First-principles data

AlN(0001) with a 3:4 ratio of adsorbed F to top-layer Al, surface Al atom (bonded to 3 N and F; 1.8 Å below the adsorbate-free surface's top heavy atom) beside intact adsorbed TiCl4, adsorption density 1.00 nm⁻²; r2SCAN ΔSCF on r2SCAN+rVV10 geometries (remark: its lab check passed, but had no case like this; the slab has an unscreened polarization field; the slab's own field lowers the top's lines by roughly 0.55 eV against the substrate's; a bond of the surface opens); Al 2p3/2 BE shift from the substrate signal 0.87 eV; initial-state contribution to the Al 2p3/2 core-level shift relative to the substrate peak 0.60 eV
Al₂O₃(0001) (α phase, clean surface), surface Al atom (bonded to 3 O, and to Co of the adsorbate; 0.4 Å above the adsorbate-free surface's top heavy atom) beside the adsorbed product of the step CCTBA → CO* + C11H10Co2O5* (CCTBA dissociates at its Co-C bond), adsorption density 0.73 nm⁻²; PBEsol ΔSCF on r2SCAN+rVV10 geometries (remark: its lab check passed, but had no case like this; the product may have lower forms); Al 2p3/2 BE shift from the substrate signal -0.37 eV